First-principles data

Au2KCs3AsP (Pm), -2% biaxial strain in the (001) plane
functional: DFT (r2SCAN)
longest center-to-vertex distance in the Au coordination polyhedron: 2.510 Å
out-of-plane strain normal to (001): 2.627 %